transition-state theory on rev-vdW-DF2//r2SCAN+rVV10 run on a-HfO2 with an OH site density of 6.7 sites/nm², tetrakis(dimethylamido)hafnium adsorbed on a full inhibitor layer of (dimethylamino)dimethyl(3,3,3-trifluoropropyl)silane (bound by SiMe2(C2H4CF3)(NMe2) + H* → SiC5H10F3* + C2H7N; 1.7 per nm²), less one molecule per cell,, slab cell with a surface area of 1.19 nm² (remark: not checked against measurements; one patch of a glass that a learned potential made; with estimated vibrations) finished: activation energy for molecular desorption from the Arrhenius equation at 250 °C = 0.97 eV, log10 of the molecular desorption rate constant in s⁻¹ at 150 °C = 7.6, log10 of the molecular desorption rate constant in s⁻¹ at 250 °C = 9.8, log10 of the molecular desorption rate constant in s⁻¹ at 350 °C = 11.3